hcp Ru, (11-22)[1-100] symmetric tilt GB, pulled along its normal at 0 K with the lateral lattice held, 44-site bicrystal 4.7 Å across at its narrowest with boundaries 13 Å apart, 450 eV cutoff, strain counted from the clean bicrystal's length / DFT (r2SCAN) / distance between the Ru-Ru neighbours that the load stretches most (at 0% strain): 2.70 Å / radius of the largest void, to the nearest nucleus (at 0% strain): 2.0 Å